| compound | space group | theory | bulk modulus K [GPa] |
|---|---|---|---|
| CsCuZrTe3 | Cmcm | r²SCAN+rVV10 | 30 |
| LiSiO(OH)3 | Pc | r²SCAN+D4 | 53 |
| Hf2ZrCN2 | C2/c | r²SCAN | 261 |
| CeThO4 | P-3m1 | r²SCAN+rVV10 | 176 |
| Ag2BiCuAl4O12 | Immm | r²SCAN | 219 |
| Ti13W2O32 | C2 | r²SCAN+rVV10 | 193 |
| Cu6PtTe6 | P-31m | r²SCAN+rVV10 | 60 |
| BaSrSi2N4 | Pbca | r²SCAN+rVV10 | 146 |
| Cu7Al2O10 | P-1 | r²SCAN+U+rVV10 | 133 |
| Na2SiO3 | Cmc2_1 | GGA-PBEsol | 64 |
| MgAl2Ge4As2Te2 | P-3m1 | r²SCAN+rVV10 | 63 |
| Sc2HfC2 | P-3m1 | r²SCAN | 110 |
| BaCu | P6_3/mmc | r²SCAN+rVV10 | 19 |
| YScS3 | Pnma | r²SCAN | 81 |
| CsSe4S5 | P-1 | r²SCAN+rVV10 | 10 |
| ScFeP | Pnma | r²SCAN | 133 |